1. TiN(111), with a full layer of O in the places of the next N, and H on one O in three, full inhibitor layer of butylphosphonic acid (bound by BuPO3H2 → BuPO3H2*), 1.62 nm² cell, 4.9 molecules per nm²: r²SCAN+rVV10 (remark: some protons have moved) mean Bader charge of the largest adsorbed fragment of a molecule 0.18 e, Δμ per cell vs. the uninhibited surface (positive for positive end outward) 0.34 e Å